DFT results

an unsupported 5-cation-layer HfO2 (101) slab cleaved from the centrosymmetric orthorhombic Pbcn phase (orientation given in the axes of a 4.9 × 5.7 × 5.2 Å cell, both faces clean) was studied in r2SCAN on r2SCAN+rVV10 geometries (remark: not checked against measurements), where its surface energy (mean of both faces) equals 1.79 J/m2, its energy relative to the bulk monoclinic (P21/c) phase equals 1005.1 meV per cation, its energy of the crystal that it was cut from relative to the bulk monoclinic (P21/c) phase equals 92.7 meV per cation and its magnitude of the difference between its faces' vacuum levels equals 0.00 eV.